Calculated properties

Formula	Space group	Method	Theoretical energy gap [eV]
Al$_2$In$_2$N$_3$P	P3m1	rMS-RPBEl	0.00